DFT results

orthorhombic IrNb in Pmma, substitutional magnesium impurity at the niobium site (MgNb) (site 2 of 2), 1 in 12 by vdW-DF3-opt2 → density of states within about 0.4 eV of the Fermi level 0.746 states/eV per atom
HfTaNb in P3m1, Zr substituting for Nb, 1 in 9 by DFT-PBEsol → density of states within about 0.4 eV of the Fermi level 1.261 states/eV per atom
Hf7TiC6N2 in Cm, P substituting for N (site 2 of 2), 1 in 4 by OFR2 → density of states within about 0.4 eV of the Fermi level 0.152 states/eV per atom
Ta2Se in P4/nmm, Au substituting for Ta (14-fold site), 1 in 16 by DFT-PBEsol → density of states within about 0.4 eV of the Fermi level 0.627 states/eV per atom
W10GeSi5 in C2, Cu substituting for Si (next to 2 Ge and 8 W), 1 in 10 by DFT-HSE06 → density of states within about 0.4 eV of the Fermi level 0.383 states/eV per atom
orthorhombic Zn3Ba4Ge in Pmm2 by r2SCAN+D3(BJ) → density of states within about 0.4 eV of the Fermi level 0.849 states/eV per atom
monoclinic IrTi2O5 in C2/m by DFT-HSE06 → density of states within about 0.4 eV of the Fermi level 0.155 states/eV per atom, spin polarisation near the Fermi level 99.75 %, largest spin moment on one atom 0.466 μB
trigonal Pb3Al2La2Ge in P3m1 by DFT (LDA) (remark: doubtful: this method may have relaxed the cell to another structure than the given one) → density of states within about 0.4 eV of the Fermi level 0.407 states/eV per atom